Calculated properties

According to harmonic transition-state theory on rev-vdW-DF2, H loss from Si3H8* to give SiH3SiHSiH3* and H* on the Si-terminated (111) facet of NiSi2 already carrying 15.6 Si adatoms per nm² (supercell area of 1.15 nm²) (remark: this method missed its lab check on clean surfaces' barriers) has a log10 of the forward rate constant in s⁻¹ at 200 °C of 6.7, a log10 of the forward rate constant in s⁻¹ at 300 °C of 7.8, a log10 of the forward rate constant in s⁻¹ at 400 °C of 8.5 and a log10 of the reaction probability per incident gas molecule at 300 °C of -5.0.
According to hybrid DFT (HSE06), interstitial boron in C (Fd-3m) (net spin moment: 0 μB for charge -1, 1 μB for charge -2, metastable defect configuration for charge -1) (remark: the same atoms are lower as another defect; such barriers missed their lab check, and real ones can be far lower) has a classical electron trapping barrier from configuration-coordinate potential energy curves, defect charge -1 before capture of 0.00 eV and a Marcus barrier height for electron trapping at the defect with charge -1 of 0.00 eV.
At the DFT (PBEsol) level, wurtzite GaN with Ca on 8.33% of the cation sites and Sn on 8.33% of the cation sites (stress-free, one quasi-random Ga40Ca4Sn4N48 cell, uniform polarization reversal through the layered hexagonal structure) (remark: not checked against measurements) shows a ΔE_sw (switching barrier) of 367.6 meV per formula unit, an energy difference between the reversed and initial states at fixed dopant positions of 5.9 meV per formula unit and a switched charge density along c divided by two (P_s) of 126.0 μC/cm2.
At the r²SCAN+rVV10 level, the short-circuited TiC(111)/wz-ZnO(0001)/TiC(111) heterostructure with each electrode terminated by its C plane (MFM stack with abrupt interfaces, single-domain FE of 8 cation layers, rock-salt-phase TiC strained to the FE lattice) (remark: not checked against measurements; the electrode is strained by up to 5.7%; an electrode reconstructed; a band edge is near the Fermi level in r2SCAN+rVV10, so carriers may spill into the film) shows an out-of-plane zero-field polarization of the structure at the film center, relative to the layered hexagonal phase of 87.4 μC/cm2.
At the rev-vdW-DF2 level, the elementary step RhCl(PF3)2* → RhCl(PF3)* + PF3* on Rh(111) at an Al precoverage of 11.4 nm⁻² (supercell area of 1.57 nm²) (remark: the surface itself rearranges; counts from the reactant's rearranged layer; the top may be too high, as its layer is in a higher form than the reactant's; the search may have missed a lower arrangement of the layer) shows a length of the breaking Rh-P bond in the transition state of 2.86 Å, a magnitude of the imaginary vibrational wavenumber at the saddle point, slab kept rigid of 84 1/cm, a q_ads(TS), net Bader charge of -2.52 e and a zero-point energy contribution to the forward activation barrier of -0.03 eV.
At the r²SCAN with HSE06 band edges level, interstitial Li in luzonite Ga3AlAs4 (P-43m) (an ordered alloy, with the pure elements as reservoirs) (remark: a lower state may be missing; not checked against measurements) shows a formation energy for E_F in the middle of the band gap of -0.40 eV and a preferred defect charge q with the electron chemical potential at mid-gap of 1 e.
According to RPBE//rev-vdW-DF2, Si2H6 adsorbed on Si-terminated CoSi2(111) precovered with 1.3 iPr-amd per nm² (1.49 nm² cell, iPr-amd: N,N'-diisopropylacetamidinate) (remark: the same calculation in rev-vdW-DF2 missed its lab check on clean surfaces) has an E_ads (negative if bound) of 0.17 eV.
According to hybrid DFT (HSE06), a C vacancy near the SiO2/4H-SiC(1-100) interface (interface 1, 3.7 Å deep in SiC (4H polytype), site with Si coordination number 4) (remark: one site in one model) has a net spin polarization N↑ − N↓ in charge state -2 of 0.00 μB and a R_min(Si-Si) across the vacancy (charge -2) of 2.44 Å.
At the ωB97X-D3(BJ) level, gaseous TaI(CO)4 shows an electric dipole magnitude of 0.62 D.
According to DFT (r2SCAN), an O atom (neighbours Zn at 2.02 Å (which has 4 O), In at 2.05 Å (5 O), In at 2.12 Å (6 O)) in non-crystalline In–Ga–Zn oxide with [In]:[Ga]:[Zn] = 10:1:1 (pristine, quenched model 6) (remark: not checked against measurements; a learned potential made the glass) has an O 1s BE shift (initial state only) vs. mean O BE of the defect-free film of 0.02 eV.
According to HSE06 at r²SCAN's lattice, B on Ga's site next to Sc on Ga's site in wurtzite GaN (P63mc) (charge 0, Cs symmetry, local vibrational mode: the highest of 6) has a harmonic vibrational wavenumber of 806 1/cm.
At the LAK on r²SCAN geometries level, the O atom (of those within 4 Å) whose 1s level changes most at an O vacancy holding one H (charge +1) in amorphous ternary oxide containing indium and zinc in a mole ratio of 1 to 5 (remark: such values missed their lab check; a learned potential made the glass; some sites include a lasting rearrangement of the glass) shows a magnitude of the ¹⁷O quadrupole coupling constant C_Q (e²qQ/h), mean of 5 sites bonded to 4 Zn of 2.30 MHz.
At the hybrid DFT (HSE06) level, Bi on Ti's site in anatase TiO2 (I41/amd) (charge 0, spin 1/2, about D2d symmetry, nucleus: O with 3 Ti at 1.88 to 2.04 Å, 4.35 Å from the atom with the most spin, mean of 4 alike) (remark: this charge is never the stable one) shows an isotropic hyperfine parameter a for ¹⁷O of -5.24 MHz, an anisotropic ¹⁷O hyperfine coupling constant b (A∥ = a + 2b) of -2.29 MHz, an electric quadrupole interaction constant eQV_zz/h of O-17 of -1.32 MHz, a η of 0.75, a site spin magnetisation (Voronoi-cell integration) of 0.013 electrons and a s contribution to the site's PAW-sphere spin magnetisation of 0.001 electrons.
At the DFT (r2SCAN) level, NiAl3 (Pnma) (cementite-type structure, axes c < a < b, in shear on (110) along [001], other stresses relaxed) (remark: past the peak, where the crystal may have given way) shows an elastic strain energy per atom at a shear strain of 13.6% of 56.0 meV/atom.
According to DD-RSH-CAM, an iodine substitutional on antimony in ordered AlSb0.125As0.875 (F-43m) (alloy with an ordered atomic arrangement) (remark: a less sure level; may be too deep; a charge may not be stable) has a transition level ε(2+/+) measured from the VBM of 1.40 eV, a transition level ε(2+/+) measured down from the CBM of 0.38 eV, a transition level ε(+/0) measured from the VBM of 1.43 eV and a donor ionization energy (+/0) of 0.35 eV.
According to r²SCAN+rVV10, the short-circuited IrAl(001)/wz-Al0.67Sc0.33N(0001)/IrAl(001) heterostructure with each electrode terminated by its Ir plane (8 cation planes thick, ordered alloy with zigzag chains of the rarer cation, CsCl-type IrAl strained to fit the film, abrupt single-domain model, polarized from bottom to top, with one N moved from the film's outermost layer into the electrode at the top interface, one per 83 Å², neutral cell) (remark: not checked against measurements; the electrode is strained by up to 5.7%) has a relaxed vacancy–Sc nearest-neighbor distance of 2.21 Å, a relaxed vacancy–Ir nearest-neighbor distance of 1.88 Å, a relaxed vacancy–Al nearest-neighbor distance of 2.03 Å, a relaxed nearest-neighbour distance from the displaced N to Ir of 2.06 Å and a relaxed nearest-neighbour distance from the displaced N to Al of 1.96 Å.
At the r²SCAN on HSE06 geometries level, S on O's site next to Zr on Si's site in α-quartz SiO2 (P3221) (charge +3, spin 1/2, about C1 symmetry, nucleus: Si with 3 O at 1.59 Å and 1 S at 2.34 Å, 2.34 Å from the atom with the most spin) (remark: the isotropic part lacks core polarization) shows an A_iso(²⁹Si) of 23.7 MHz and an A_dip(²⁹Si) (A∥ = A_iso + 2A_dip) of 0.93 MHz.
According to HSE06 on r²SCAN geometries, an O atom (bonded to 2 In and 2 Ga at 1.87 to 2.23 Å) in amorphous ternary oxide containing indium and gallium in a mole ratio of 1 to 1 (pristine, quenched model 6) (remark: such values missed their lab check; a learned potential made the glass) has an oxygen-17 quadrupolar coupling C_Q of 2.47 MHz.
According to DFT (r2SCAN), an O atom (bonded to 4 In; 3.04 Å from the defect) (the higher in coupling of 2 such) at an O vacancy holding one H (charge +1; as H on metal; the missing O was bonded to 4 In; nearest metals In at 2.0 Å, In at 2.4 Å, In at 2.5 Å, In at 2.6 Å and In at 3.4 Å) in amorphous-phase In2O3 (remark: such values missed their lab check; a learned potential made the glass) has an oxygen-17 quadrupolar coupling C_Q of 2.14 MHz and a quadrupole asymmetry parameter η of 0.59.
At the ωB97M-V/SMD//B3LYP-D4 level, the aqueous cleavage of the Ge-Si bond of GeH2(SiH3)-SiH3 (a cluster model of SiGe) by F⁻ (2 further explicit waters, etchant at 1 mol/L, an alternative to the lowest path found, direct path with no adduct) (remark: this method missed its lab check; ωB97M-V's barriers for Ge and SiGe are far above those from measured etch rates) shows a Gibbs free energy barrier at 25 °C (largest rise from the reactants or any preceding minimum) of 154.7 kJ mol⁻¹.
According to PBE0-D3(BJ)//ωB97X-D3(BJ), SiCl(NH2)3 + NH3 → Si(NH2)4 + HCl (gas-phase protonolysis) (remark: the same calculation in ωB97M-V missed its lab check on activation energies) has a ΔH_TS (298 K, singlet, step 1 of 2, vs. separated reactants) of 20.6 kJ mol⁻¹.
At the PBE0-D3(BJ)//ωB97X-D3(BJ) level, gaseous VHEt3 (name: triethylhydridovanadium) (remark: not checked against measurements) shows a vertical IE of 7.24 eV, an adiabatic ionization potential with rearrangement of the cation of 5.49 eV, a vertical electron affinity (VEA) of 0.99 eV, an adiabatic electron affinity (EA_a) of 1.58 eV and a negative-ion vertical detachment energy of 1.91 eV.
At the hybrid DFT (HSE06) level, Li on Ga's site next to a vacancy of O in beta-Ga2O3 (C2/m) (on the O site with 3 Ga neighbours at a mean 1.91 Å and the Ga site with 6 O neighbours at a mean 2.00 Å, net spin 1 μB at charge -1 and 0 μB at charge -2, in a metastable form at charge -2) (remark: one charge is never the lowest (negative U); the host also self-traps holes; from an extrapolated curve; such barriers missed their lab check, and real ones can be far lower) shows an E_b,p (classical, CC diagram, q = -2 before capture) of 0.72 eV.
According to r²SCAN+rVV10, the band of the antisymmetric N-H stretch of hydrogen-bonded NH2 bonded to Si (6 modes per cell) at the reacting site before the step N-H* + HfCl4 → N-HfCl3* + HCl on (10-10) face of beta-Si3N4 carrying 4.5 NH2 sites and 4.5 NH sites per nm² (1.3 nm² surface cell) (remark: such values missed their lab check in r2SCAN+rVV10; rough for a hydrogen-bonded group) has an anharmonic wavenumber ν̃_anh (Morse approximation) of 3371 1/cm.